r2SCAN gives the recoil ejection of O from the surface of (110) face of IrO2 with no adsorbed species (O knocked outward at 0° to the surface normal, no atom higher, 2 O-Ir bonds to the substrate, 1.20 nm² supercell at 0 K) a mean O–Ir anchoring bond length, pre-kick of 1.97 Å, a Bader charge on the kicked O atom before the kick of -0.76 e and a mean Bader charge on the bonded Ir neighbors before the kick of 1.80 e.